{"compound": "substitutional Mn on the Al site at the Σ7(321)[-111] symmetric tilt grain boundary in CsCl-type RuAl", "system": "segregant areal density 1.0 nm^-2", "method": "DFT (LDA)", "remark": "the solute's site lies off the boundary plane", "Mn impurity moment [μB]": 2.43}
{"compound": "Mn at the Σ3 (112)[1-10] symmetric tilt grain boundary in fcc Cu", "system": "substituting for Cu, 3.19 solute atoms per nm²", "method": "DFT-PBEsol", "Mn impurity moment [μB]": 3.59}